Calculated properties

1. ordered Ge0.1875Si0.8125 (space group Pm, monoclinic), under biaxial strain of +1.5% in the (001) plane: GFN1-xTB (tight binding) CBM effective mass 0.33 m0
2. ordered LiTa0.5Nb0.5O3 (space group R-3, rhombohedral): DFT (PBEsol) CBM effective mass 0.61 m0